Computed values

- Y3FeIn5 [P-62m]: HISS (remark: not the ground state; doubtful) volume 24 Å³ per atom
- Ga2Al4As5P [P3m1]: HSE calculated band gap 1.9 eV